Mg2LaPt2 intermetallic [I4/mmm, no. 139], (100) face, 8.1 Å thick layer by r²SCAN+SOC (remark: doubtful: it includes the strain energy of another functional's geometry) -> E_surf 1.15 J/m^2
Rh3In intermetallic [Pmmn, no. 59], (100) face, 6.8 Å thick layer by r2SCAN -> E_surf 1.54 J/m^2
PdZn5 intermetallic [Amm2, no. 38], (010) face, 7.0 Å thick layer by MACE-MPA-0 (machine-learned potential) -> E_surf 0.89 J/m^2
BaCdOS [P6_3mc, no. 186], (11-20) face, 4.2 Å thick layer by HISS (remark: doubtful: it includes the strain energy of another functional's geometry) -> E_surf 0.51 J/m^2
ordered Hf0.2Zr0.4Ti0.4N [Immm, no. 71], (010) face, 8.9 Å thick layer by PET-OMat-S (machine-learned potential) -> E_surf 1.11 J/m^2
BeGeN2 [I-42d], (110) surface, 5.9 Å film by LDA (remark: doubtful: it includes the strain energy of another functional's geometry) -> E_surf 2.69 J/m^2
tantalum tungsten silicide (TaWSi) [Ima2, no. 46], (010) face, 6.0 Å thick layer by vdW-DF-cx (remark: doubtful: it includes the strain energy of another functional's geometry) -> E_surf 3.51 J/m^2
ordered In0.4Al0.6P0.4As0.6 [Imm2, no. 44], (100) face, 8.1 Å thick layer by r²SCAN+D4 (remark: doubtful: it includes the strain energy of another functional's geometry) -> E_surf 0.85 J/m^2
calcium copper phosphide (CaCu4P2) [P4_2/mnm, no. 136], (001) face, 3.7 Å thick layer by r2SCAN -> E_surf 1.06 J/m^2
Ta2Ru3Al intermetallic [P4/mmm, no. 123], (110) face, 8.8 Å thick layer by PBEsol -> E_surf 2.39 J/m^2
barium disilicide [P4_332, no. 212], (001) face, 8.3 Å thick layer by r2SCAN -> E_surf 0.77 J/m^2
Tl5BiTe4 [C2/m], (110) surface, 8.8 Å film by HISS (remark: doubtful: it includes the strain energy of another functional's geometry) -> E_surf 0.19 J/m^2
Ti6IrCo intermetallic [I4/mmm, no. 139], (100) face, 6.4 Å thick layer by r2SCAN (remark: doubtful) -> E_surf 2.02 J/m^2
ordered Sr0.75Ca0.25S [P4/mmm, no. 123], (110) face, 11.8 Å thick layer by r²SCAN+D3(BJ)-ATM -> E_surf 0.55 J/m^2
In6HgTe4 [P-1], (110) surface, 4.0 Å film by MS-PBEl (remark: doubtful: it includes the strain energy of another functional's geometry) -> E_surf 0.10 J/m^2
CaYPd4Al2 intermetallic [P-6m2, no. 187], (11-20) face, 10.8 Å thick layer by r²SCAN+D3(BJ) -> E_surf 1.57 J/m^2